Simulation summary

When Be2PdS3 (space group P-4m2) is calculated with HSEsol, the volume is 15 Å³/atom.